Task: estimate the HSE06 result for Mg3Y4Bi (R-3m).
Answer: calculated bandgap energy 0.00 eV